Cs2Cd2SSe2 [C2/m] ((100) plane strained biaxially by -1%) was studied in r²SCAN (remark: without LO-TO splitting), where its maximum zone-center phonon frequency (no LO-TO splitting) equals 335 1/cm.
HfNbCu [P4/nmm] (in the HfMoCu lattice) was studied in PET-MAD-S 1.6 (machine-learned potential) (remark: without LO-TO splitting), where its maximum zone-center phonon frequency (no LO-TO splitting) equals 222 1/cm.
Within PBEsol, SnHg2ZnTe4 [P-4m2] (remark: without LO-TO splitting) is found to have a maximum zone-center phonon frequency (no LO-TO splitting) of 171 1/cm.
Mg2Hg4TeSSe4 [C2/m] was studied in r²SCAN (remark: without LO-TO splitting), where its maximum zone-center phonon frequency (no LO-TO splitting) equals 271 1/cm.
Within PBEsol, inverse Heusler Mn2RuSn [F-43m] (in the Mn2FeSn lattice) (remark: doubtful; without LO-TO splitting) is found to have a maximum zone-center phonon frequency (no LO-TO splitting) of 278 1/cm.
Within r²SCAN+D3(BJ), AgZnPO4 [I-4] ((001) plane strained biaxially by +1.6%) (remark: without LO-TO splitting) is found to have a maximum zone-center phonon frequency (no LO-TO splitting) of 1025 1/cm.
Within r²SCAN, CuInAl3GaSe8 [R3m] (remark: without LO-TO splitting) is found to have a maximum zone-center phonon frequency (no LO-TO splitting) of 361 1/cm.
Within PET-OMAD-S (machine-learned potential), Ba2MgB2O6 [R-3m] (remark: without LO-TO splitting) is found to have a maximum zone-center phonon frequency (no LO-TO splitting) of 1207 1/cm.
ScPtPdIn [F-43m] was studied in LDA (remark: without LO-TO splitting), where its maximum zone-center phonon frequency (no LO-TO splitting) equals 226 1/cm.
Pb6S3SeTe2 [C2/m] (under +5.4% shear between [010] and [100]) was studied in r²SCAN (remark: without LO-TO splitting), where its maximum zone-center phonon frequency (no LO-TO splitting) equals 199 1/cm.
Sc2Ga3N5 [Imm2] was studied in PET-OMat-S (machine-learned potential) (remark: without LO-TO splitting), where its maximum zone-center phonon frequency (no LO-TO splitting) equals 653 1/cm.
TiGeS2Se2 [P-3m1] was studied in rVV10 (remark: without LO-TO splitting), where its maximum zone-center phonon frequency (no LO-TO splitting) equals 333 1/cm.